Simulation summary

Task: estimate the PBEsol result for Co₂PtTe₆ in P3̄1m.
Answer: formation energy -0.30 eV/atom